First-principles data

r²SCAN gives Nb2Ni5Cu (Pm) a modulus of elasticity in shear of 82 GPa and a Young's modulus (Y) of 220 GPa.